First-principles data

CH2OH* dissociation to CHOH* + H* on the HfN(100) surface exposing both Hf and N was studied in rev-vdW-DF2, where its d(C–H) at the transition state for the bond being cleaved equals 1.90 angstrom, its imaginary frequency of the transition state (magnitude, rigid slab) equals 809 1/cm, its net adsorbate charge at the transition state from Bader analysis equals -0.96 e and its change in forward activation energy on including zero-point energy equals -0.17 eV.

a single interstitial Sb atom in a-La2O3 (total cell charge 0, mean over cells of the lowest-energy site) was studied in HSE06 on r2SCAN geometries (remark: not checked against measurements; a learned potential made the glass; the glass settled further in some cells; this method may prefer other sites), where its dissolution energy with respect to a free Sb atom equals -1.52 eV.

Within r2SCAN meta-GGA, a single B atom inserted into amorphous Ti35Si22N43 (in one cell, at the highest saddle of the easiest endless path, with nearby atoms Si 1.89, Si 2.00, Ti 2.08, Si 2.12 Å away) (remark: a learned potential made the glass; no mode is imaginary here, as the unstable one also moves the host) is found to have a lowest of the three B vibrational frequencies with host atoms fixed of 289 1/cm, a frozen-host B vibrational frequency ν2 (second of three in ascending order) of 507 1/cm and a B vibrational frequency (frozen host, highest of three modes) of 806 1/cm.

a polar orthorhombic ZrO2(001) thin film (space group Pca2_1) with cobalt-terminated CoSi2(001) top and bottom electrodes shorted together (8 cation planes thick, fluorite-type CoSi2 strained to fit the film, abrupt single-domain model, polarization counted from cubic fluorite, polarized from bottom to top, with one O moved from the film's outermost layer into the electrode at the top interface, one per 53 Å², neutral cell) was studied in r2SCAN+rVV10 (remark: this method missed its lab check), where its energy change on moving that oxygen atom into the electrode equals 3.46 eV.

an O vacancy near the interface of SiO2 on the polar faces of 4H-SiC (5.2 Å into the amorphous SiO2 from interface 1, the Si face, (0001), of 4H-SiC against SiO2, total charge 0, reaction: Si-Si + a free H atom → Si• + H-Si, or a bridge of H) was studied in RPBE (remark: one path at one site in one model; the start is hardly a minimum; not checked against measurements), where its reaction energy ΔEr (EFS − EIS) equals -1.45 eV.

Within rev-vdW-DF2, the band of the symmetric N-C stretch of CH3 bonded to N (one mode per cell) at the reacting site before the step NMe2* + H* → HNMe2 (earlier: HNMe2 dissociates at a bond to H) on clean Ru(0001) surface (cell area 1.0 nm²) is found to have an average length of the stretching bonds of 1.468 angstrom.

Within r2SCAN+rVV10//rev-vdW-DF2, the reaction Pt(MeCp)(CH3)3(g) + 4 chd(g) → Pt(s) + MeCpH(g) + 4 C6H6(g) + 2 H2(g) + 3 CH4(g) (MeCpH: 1-methylcyclopentadiene, chd: 1,3-cyclohexadiene) (remark: this method missed its lab check, putting depositions too far uphill) is found to have a ΔEel for the reaction of -4.00 eV, a reaction free energy at 200 °C with each gas at 1 bar of -7.35 eV, a reaction free energy at 300 °C with each gas at 1 bar of -7.93 eV and a reaction free energy at 400 °C with each gas at 1 bar of -8.51 eV.

A surface O atom (bonded to 2 Ti, and to Zr of the adsorbate; 1.2 Å below the adsorbate-free surface's top heavy atom; one of 2 alike) beside intact adsorbed ZrCl4 on hydroxylated anatase TiO2(001), with 4.7 terminal OH per nm² (coverage 0.78 per nm²) was studied in PBEsol ΔSCF on r2SCAN+rVV10 geometries (remark: its lab check passed, but had no case like this; the real surface's full reconstruction is left out), where its binding energy Eb of the oxygen 1s level with respect to the vacuum level of the surface without adsorbates (calibrated to one measured line) equals 535.52 eV and its oxygen 1s core-electron binding energy shift (ΔCEBE) from the same level in the substrate equals -0.16 eV.

Within B3LYP-D4/C-PCM with no outer waters, aqueous-phase [Bi(C2H3O2)(OH)(H2O)4]+ (pentagonal pyramidal, singlet, ligand bound by 1 carboxyl O; ligand, in any protonation state: acetate) is found to have a r(Bi–O_carboxyl) of 2.360 angstrom, a Bi–OOH distance of 2.120 angstrom, a shortest Bi–O(water) distance of 2.440 angstrom and a longest Bi–O(H2O) bond of 2.609 angstrom.

Within DFT (PBEsol), the band of the Si-H stretch of SiH bonded to Ge and two Si (one mode per cell) at the reacting site after the step SiH3CH3(g) → SiH2CH3* + H* (at two bonded surface atoms (bare Ge and bare Ge)) on (110)-oriented silicon with hydrogen surface termination outside the reaction site (cell area 1.3 nm²) (remark: not checked against measurements; the product may have lower forms; rough, from few k-points) is found to have an absolute IR intensity A per cell (E ∥ surface, both directions summed) of 67 km/mol.

Within r2SCAN meta-GGA, a Si-for-Al substitution in alpha-alumina (total magnetic moment 0 μB for q = +1 and 1 μB for q = 0) (remark: one charge is never the lowest (negative U); such energies were too low in their lab check) is found to have a vertical photoionisation energy for electron release from charge state 0 of 3.20 eV and a vertical optical emission energy, defect to valence band, charge 0 before capture of 3.95 eV.

Within r2SCAN on HSE06 geometries, Zn on Ga's site next to a vacancy of O in β-Ga2O3 (space group C2/m) (charge 0, spin 1/2, on the O site with 3 Ga at a mean 1.91 Å and the Ga site with 6 O at a mean 2.00 Å, about C1 symmetry, nucleus: Ga with 5 O at 1.91 to 1.98 Å, 3.51 Å from the atom with the most spin) (remark: this charge is never the stable one; the isotropic part lacks core polarization; in a test radical the isotropic part was over 25% off the all-electron value) is found to have an isotropic hf interaction constant a of ⁶⁹Ga of 97.5 MHz and a b(⁶⁹Ga) (axial hf term, A∥ = a + 2b) of 6.56 MHz.